First-principles data

[SevenNet-l3i5 (machine-learned potential)] Zr2Ti3N5 in C2/m (remark: without LO-TO splitting): top optical phonon = 597 cm⁻¹
[PBE+D3(BJ)] HfTiS2Se2 in P2/m, two-dimensional crystal, 3-layer: cleavage energy = 0.49 J/m²
[PBEsol] Ga3NPAs in Cm, (010) surface, 5.5 Å thick film: surface energy = 0.84 J/m²
[PBE] Hf2P2S in P-3m1: volume = 19.2 Å³ per atom
[PBE] YCuOTe in P3m1: energy of formation = -1.55 eV per atom
[HSE06] In3Al2P2As3 in R3m, (11-20) surface, 8.3 Å thick film: theoretical smallest direct gap = 2.118 eV
[SCAN] WTaO4 in P-421m, neutral W vacancy, 24-atom cell: density of states within about 0.4 eV of the Fermi level = 0.287 states/eV per atom
[HSE06] CuPt-ordered In2PAs in R3m, (11-20) surface, 4.2 Å film: theoretical band gap = 2.29 eV